| Compound | Space group | Method | Remark | E_mix (ref. ZrTiS2Se2 and HfTiS2Se2, both P2/m) [meV atom⁻¹] |
|---|---|---|---|---|
| HfZrTi2S4Se4 | C2/m | PET-OMat-S (machine-learned potential) | doubtful: it includes the strain energy of another functional's geometry | 0.087 |